DFT results

When GaAl₄P₂Sb₃(112̄0) [#160] (6.2-Å-thick slab) is calculated with PBEsol, the VBM depth below vacuum is 5.03 eV.
We ran PBEsol on LiMgPtSn(110) [#216] (4.5-Å-thick slab) and found that its electron work function is 3.96 eV.
We ran PBEsol on a thin film exposing the (0001) face of Ni₂In₃ (thickness ≈ 10 Å) and found that its density of states within about 0.2 eV of the Fermi energy is 0.450 states/eV per atom.
We ran PBE on MoOS [#65] and found that its unit cell dimension a is 6.902 Å, its b-axis length is 8.469 Å, its c-axis length is 2.969 Å, its density is 5.513 g/cm³, its average nearest-neighbor distance is 2.136 Å and its shortest interatomic distance is 2.008 Å.
When the (11-20) surface of TiW2 [P-3m1] (8.9 Å film) is calculated with MACE-MPA-0 (machine-learned potential), the surface energy σ is 2.77 J/m2.
We ran PBEsol on ZrMoP(101̄0) [#189] (11.9-Å-thick slab) and found that its average nearest-neighbor distance is 2.548 Å, its height difference between the highest and lowest nuclei in the film is 10.46 Å and its shortest interatomic distance is 2.412 Å.
When rutile germania(001) [#136] (7.3-Å-thick slab) is calculated with HSE06@PBE, the VBM depth below vacuum is 8.48 eV.
When Mo_{Cr} in Z-phase NbCrN (sublattice concentration 1/8) is calculated with r2SCAN, the density of states within about 0.4 eV of the Fermi energy is 0.354 states/eV per atom.
When InAlO₃ [#9] is calculated with SevenNet-0 (machine-learned potential) (remark: without LO-TO splitting), the ω_max(Γ) is 769 cm-1.
When Mn_{Ti} (site 1 of 2) in Ti₃CN₂ [#12] (sublattice concentration 1/15) is calculated with PBEsol, the unit cell dimension a is 5.165 Å, the b-axis length is 8.961 Å, the c-axis length is 2.983 Å, the mean distance between the dopant and its 6 nearest neighbours is 2.091 Å and the volumetric strain based on volume per atom is -0.985 %.
We ran PBEsol on AuAg₃(0001) [#194] (4.7-Å-thick slab) and found that its average nearest-neighbor distance is 2.866 Å, its height difference between the highest and lowest nuclei in the film is 2.398 Å and its shortest interatomic distance is 2.865 Å.
When BaSrRuSnO₆ [#82] is calculated with PBE, the density is 6.562 g/cm³, the average nearest-neighbor distance is 2.161 Å, the unit cell dimension a is 5.758 Å, the c-axis length is 8.255 Å, the Sr–neighbour distance averaged over the 8 closest atoms is 2.735 Å and the Ba–neighbour distance averaged over the 8 closest atoms is 2.808 Å.
We ran r2SCAN+rVV10 on orthorhombic SZO(001) [#62] (11.5-Å-thick slab) and found that its VBM depth below vacuum is 6.07 eV.
We ran PBEsol on C49 titanium disilicide and found that its density of states within about 0.4 eV of the Fermi energy is 0.284 states/eV per atom.
When a neutral Te vacancy in In4TeSe2S [R3m] (32-atom cell) is calculated with HSE06@PBE, the theoretical widest gap in the density of states around EF is 0.682 eV and the theoretical energy gap between occupied and unoccupied states is 0.682 eV.
We ran PBEsol on TiSiO4 [P2/c] and found that its bulk modulus B0 is 206 GPa.
We ran PBE+rVV10L on Ga₂AlAs₃(010) [#44] (6.0-Å-thick slab) and found that its theoretical band gap is 0.21 eV.
We ran PET-OMAD-S (machine-learned potential) on TiSnTe₄ [#74] and found that its average volume per atom is 29.8 Å³/atom.
When the (0001) surface of Zr3C2 [R-3c] (10.7 Å film) is calculated with SevenNet-l3i5 (machine-learned potential), the surface energy σ is 0.73 J/m2.
We ran HSE06 on calcium nitride hydride(112̄0) [#164] (5.3-Å-thick slab) and found that its VBM depth below vacuum is 2.91 eV.
We ran r2SCAN on neutral As_{Al} in aluminum arsenide (in the aluminum-rich limit, using a cell of 54 atoms) and found that its defect formation energy is 3.93 eV.
When BiInI₂Br₄ [#1] is calculated with GLLB-SC, the theoretical band gap is 3.23 eV.
When CaNiGeH [P4/nmm] is calculated with MS2, the density of states within about 0.2 eV of the Fermi energy is 0.353 states/eV per atom.
When Al_{Si} in magnesium metasilicate [#12] (doped with 25% aluminum) is calculated with PBEsol, the unit cell dimension a is 10.74 Å, the b-axis length is 2.813 Å, the c-axis length is 6.312 Å, the average distance from the dopant site to its nearest neighbor is 1.785 Å and the volumetric strain based on volume per atom is 0.675 %.
We ran PET-MAD-S 1.6 (machine-learned potential) on HfSnGe₃SiN₈ [#6] and found that its highest Γ-point phonon frequency of the simulation cell is 941.8 cm-1 and its enthalpy of mixing ΔH_mix from the Pm end members Sn₂Ge₃SiN₈ and Hf₂Ge₃SiN₈ is 1.690 meV per atom.
We ran MACE-MPA-0 (machine-learned potential) on neutral V_{Be} in beryllium [#194] (72-site supercell, all Δμ = 0 relative to the elemental phases) and found that its defect formation energy is 0.84 eV. Measurements on Be (hcp, P63/mmc) find a vacancy formation energy of 0.86 eV.
When Sn₂SiGeO₈ [#1] is calculated with revPBE, the average volume per atom is 19.4 Å³/atom.
We ran PBEsol on Sc₂InAl₂N₅ [#12] and found that its average volume per atom is 10.3 Å³/atom.
We ran PBE on Cu substituting for Cd in α-CdSO4 [Pmn21] (1 in 4) and found that its unit cell dimension a is 6.451 Å, its b-axis length is 4.954 Å, its c-axis length is 4.968 Å, its mean distance between the dopant and its 6 nearest neighbours is 2.281 Å and its volumetric strain based on volume per atom is 0.427 %.
We ran r2SCAN on neutral V_{Sc} (site 4 of 4) in ordered Sc₀.₈₇₅In₀.₁₂₅N [#12] (32-site supercell, all Δμ = 0 relative to the elemental phases) (remark: doubtful: it includes the strain energy of another functional's geometry) and found that its defect formation energy is 10.32 eV.
When GaTa₄Se₈(001) [#216] (10.3-Å-thick slab) is calculated with r2SCAN+rVV10, the density of states within about 0.2 eV of the Fermi energy is 0.346 states/eV per atom.
When K₂MgMnF₆(110) [#12] (12.4-Å-thick slab) is calculated with r2SCAN, the maximum local spin moment is 4.208 μ_B.